Simulation summary

WRu (Pmma)
functional: HSE06
volume per atom: 14.6 Å³ per atom

CoNiVSi3 (#24)
functional: HSE06
G_VRH: 101.2 GPa
E_VRH: 259.4 GPa
largest normal-mode wavenumber at the simulation cell's Brillouin-zone center: 435.3 1/cm
energy of mixing ΔE_mix (reference states: Co2VSi3 and Ni2VSi3, both in space group P-4m2): -64.07 meV/atom
Poisson's ratio ν_H in the Hill approximation: 0.282
longitudinal wave speed c_L in a polycrystal: 7.811 km/s

La2Ru4ZnSn3 (#115)
functional: r2SCAN
crystallographic density D_x: 8.602 g/cc
avg. NN distance r_NN: 2.737 Å
lattice parameter a: 4.574 Å
lattice parameter c: 10.18 Å
mean first-shell distance at the Sn site: 2.612 Å

GaAl2BN4 (#82), (001) biaxial strain, ε = -3%
functional: PET-MAD-S 1.6 (machine-learned potential)
volume per atom: 9.0 Å³ per atom

Si3Ge2Sn (#44)
functional: LDA
conduction-band effective mass: 0.26 mₑ

NaCd2InSe3S (Cm)
functional: r2SCAN
hole effective mass (harmonic mean over directions): 0.419 mₑ

F (fluorine) (#69), external pressure of 1 GPa
functional: GLLB-SC
theoretical minimum direct band gap: 5.585 eV

HfSn2GeO8 (#12)
functional: HSE06+BSE
n_BSE(589 nm): 2.062

CsCl-type cobalt monosilicide
functional: WC
mean density of states in a window of roughly ±0.2 eV centred on E_F: 0.897 states/eV per atom
⟨v_F⟩: 2.544 10⁵ m/s
spin polarization ratio near the Fermi energy: -56.07 %
largest atomic spin magnetic moment: 0.519 μ_B

CaLa2SnO6 (#146)
functional: DD-r2SCANH
theoretical VBM–CBM gap: 6.65 eV

Zr2ZnGa (#123)
functional: HSE06
mean density of states in a window of roughly ±0.2 eV centred on E_F: 0.697 states/eV per atom
⟨v_F⟩: 3.675 10⁵ m/s

La2Pt2Al (#71), constrained to the La2Ni2Al lattice
functional: PBEsol
lowest Γ-point phonon frequency excluding acoustic modes (imaginary reported as negative): 80.48 1/cm

SrSn4Se5 (Immm)
functional: PBEsol
G_VRH: 25.35 GPa
E_VRH: 65.60 GPa
Poisson's ratio ν_H in the Hill approximation: 0.294
longitudinal wave speed c_L in a polycrystal: 3.856 km/s
v_t (polycrystal): 2.083 km/s
θ_D^el: 230.1 K

InGa3P2Sb2 (Pm)
functional: AM05
remark: doubtful: it includes the strain energy of another functional's geometry
E_f: -0.14 eV per atom

TiB (titanium monoboride) (#62)
functional: PBEsol
mean density of states in a window of roughly ±0.2 eV centred on E_F: 0.498 states/eV per atom

MgCaO2 (#166)
functional: r2SCAN+D3(BJ)
static k value: 12.3